DFT results

r2SCAN+D3(BJ) predicts that ZrRhCuIn(110) (F4̄3m) (11.3 Å slab) has a surface energy per unit area of 1.91 J/m^2.

rVV10 gives a free-standing 2D crystal of TiPtSe₄ (C2/m) (3-layer) a conduction band minimum below the vacuum level of 5.06 eV.

r2SCAN predicts that the (10-10) surface of LaIrSb (P-62m) (6.5 Å film) has a surface energy per unit area of 0.92 J/m^2.

LDA gives PdCuZnAl(110) (P4mm) (10.7 Å slab) a density of states within about 0.2 eV of the Fermi energy of 0.347 states/eV per atom.

PBEsol predicts that pyrite PdN₂(001) (12.1 Å slab) has an electron work function of 4.33 eV.

PBEsol gives AcAt₃(0001) (P6₃/m) (4.9 Å slab) a conduction band minimum below the vacuum level of 3.23 eV.

SevenNet-0 (machine-learned potential) gives the (11-20) surface of Ti2In2N (R-3m) (9.4 Å film) a surface energy per unit area of 1.05 J/m^2.

HSEsol predicts that Au₂Ag₃ (Fdd2) has a calculated bandgap of 0.00 eV.

rVV10 predicts that a free-standing 2D crystal of Hf₂ZrS₄Se₂ (C2) (3-layer) (remark: doubtful) has an electron band mass of 0.46 m0.

MACE-MPA-0 (machine-learned potential) gives the Sc(Hf) defect in half-Heusler HfRhAs (F4̄3m) (1 out of 8) a ΔE_sub of -0.30 eV.

r2SCAN predicts that Ge₃Si₅ (I4̄2m) has an atomic volume of 21.0 Å³ per atom.

MACE-MPA-0 (machine-learned potential) predicts that Mg₃Ga (Fmmm) has an atomic volume of 21.0 Å³ per atom.